Calculated properties

formula & symmetry & system & theory & remark & result \\
\hline
Ca interstitial defect in hydrogenated a-C with 36 at.% H & - & +2 charge state, Fermi level at the middle of the gap, averaged over supercells using the most stable site in each & r²SCAN & not checked against measurements; the glass is a bond-switching model; the glass settled further in some cells & E_sol vs. bulk Ca 1.53 eV; insertion energy relative to an isolated Ca atom -0.58 eV \\
amorphous SiO2 with 4.1 OH per nm² & - & tricarbonyl(cycloheptatriene)molybdenum adsorbed on a full inhibitor layer of (dimethylamino)trimethylsilane (bound by SiMe3(NMe2) + H* → SiC3H9* + C2H7N; 2.8 per nm²), less one molecule per cell,, 1.45 nm² cell & r2SCAN+rVV10 & not checked against measurements; one patch of a glass that a learned potential made; the slab has a lower form & adsorption energy for molecular (undissociated) adsorption, negative if favourable -0.76 eV \\
the gas-phase dissociative electron attachment e⁻ + HfF2(OH) → HfF2 + OH⁻ & - & - & CCSD(T)//ωB97X-D3(BJ) & not checked against measurements; the spin-orbit correction may lower a closed shell slightly too much & 0 K thermochemical limit for the reaction 3.63 eV \\
bare Mo(110) & - & bis(ethylbenzene)molybdenum adsorbed on a full inhibitor layer of butylphosphonic acid (bound by BuPO3H2 → PC4H10O3* + ½ H2; 5.9 per nm²), less one molecule per cell,, 1.54 nm² cell & optB88-vdW//r2SCAN+rVV10 & not checked against measurements; the reference layer relaxed to a lower form & adsorption energy for molecular (undissociated) adsorption, negative if favourable -0.76 eV \\
an isolated pair of neutral Mg and Ba atoms & - & lowest electronic state found, spin-unrestricted & scalar-relativistic MP2 & less sure, as one determinant describes the pair poorly; unlike r2SCAN's & excess of α over β electrons at an interatomic distance of 3.25 Å 0.00 \\
GaSrGe & P6₃/mmc, hexagonal & r2SCAN-optimized geometry & PBEsol + Boltzmann transport with a constant mean free path & not checked against measurements & transverse Lorentz-force magnetoresistance Δρ/ρ (mean over three axes, B × MFP = 100 T nm) 1.2 %; transverse Lorentz-force magnetoresistance Δρ/ρ (mean over three axes, B × MFP = 1000 T nm) 37 %; longitudinal orbital MR ratio [ρ(B) − ρ(0)]/ρ(0) at Bℓ = 100 T nm, three-axis mean 0.38 %; longitudinal orbital MR ratio [ρ(B) − ρ(0)]/ρ(0) at Bℓ = 1000 T nm, three-axis mean 13 % \\
4H-SiC & - & defect pair of a hydrogen interstitial and a nitrogen interstitial, 4H polytype, charge +1, spin 1/2, about Cs symmetry, nucleus: Si with 4 C at 1.84 to 1.88 Å, 2.65 Å from the atom with the most spin, mean of 2 alike & DD-PBE0 on HSE06 geometries & the isotropic part lacks core polarization & Fermi-contact hyperfine coupling a for silicon-29 -42.0 MHz; ²⁹Si anisotropic HFCC A_aniso (A∥ = A_iso + 2A_aniso) -12.7 MHz \\
amorphous form of Ga₂O₃ & - & Ga atom (bonded to 4 O; 3.59 Å from the defect) at an O vacancy holding two H (charge +2; as one H on metal and a hydroxyl; the missing O was bonded to 4 Ga; nearest metals Ga at 1.8 Å, Ga at 2.1 Å, Ga at 2.2 Å, Ga at 2.4 Å and Ga at 3.3 Å) & LAK on r2SCAN geometries & such values missed their lab check; a learned potential made the glass & C_Q(⁷¹Ga) -17.8 MHz \\